Simulation summary

optB88-vdW//rev-vdW-DF2 run on the reaction CHNH* → CH* + NH* on Ru/Si-terminated CsCl-type RuSi(110) (remark: not checked against measurements) finished: energy of reaction with all species adsorbed separately = -0.11 eV
rev-vdW-DF2//r2SCAN+rVV10 run on bare Ru(0001) slab, reaction BuNH2 → C4H10N* + H* (by C-H scission; BuNH2 = butylamine), 1.01 nm² supercell (remark: not checked against measurements) finished: reaction energy to the adsorbed products, relative to the separated reactants = -1.77 eV
RPBE//r2SCAN+rVV10 run on 2×2-reconstructed AlN(0001) surface with N adatoms and H coverage, reaction NH2(g) + H* → NH3(g) (abstraction by a radical) at a surface N adatom, 1.00 nm² surface cell (remark: not checked against measurements) finished: reaction energy from separated reactants to separated products = 0.15 eV
rev-vdW-DF2 run on the reaction Mo(N(CH3)2)* → Mo* + N(CH3)2* on Si-terminated hexagonal MoSi2(10-11) (remark: this method puts whole depositions too far uphill) finished: energy of reaction with all species adsorbed separately = 0.43 eV